diffusion of the pair of substitutional Cl and a vacancy on Si sites along the coincidence interface of Si-terminated CoSi2(111) with β-Si3N4(0001), 4:1 surface unit cells, twist angle 0°, in-plane strain in Si₃N₄ of -1.2% and -1.2% by RPBE (remark: the same calculation in r2SCAN missed its lab check; an idealized interface; depends on the coverage, as the cell is narrow) => defect formation energy at the boundary minus that of the same defect in bulk CoSi₂ -1.47 eV
diffusion of the interstitial H along the coincidence interface of Si-terminated CoSi2(111) with two sheets of graphene, matched at 3:7 surface cells, rotated by 10.9°, graphene strained by 0.1% and 0.1% by RPBE+D4 (remark: the same calculation in r2SCAN missed its lab check; an idealized interface) => defect formation energy at the boundary minus that of the same defect in bulk CoSi₂ -1.26 eV
diffusion of the Co self-interstitial along the coincidence interface of Si-terminated CoSi2(111) with bcc Ta(110), commensurate 5:8 supercell, rotated 24.7°, with Ta strained 0.5%/-1.5% by DFT-PBEsol (remark: the same calculation in r2SCAN missed its lab check; an idealized interface) => defect formation energy at the boundary minus that of the same defect in bulk CoSi₂ 0.14 eV
diffusion of the interstitial C along the coincidence interface of Si-terminated CoSi2(111) with Si-terminated 3C-SiC(111), 9:13 surface unit cells, twist angle 13.9°, in-plane strain in SiC of 1.5% and 1.5% by RPBE (remark: the same calculation in r2SCAN missed its lab check; an idealized interface; the defect's lowest form includes an antisite, and might come apart; some host atoms leave their sites in the lowest form) => defect formation energy at the boundary minus that of the same defect in bulk CoSi₂ -1.95 eV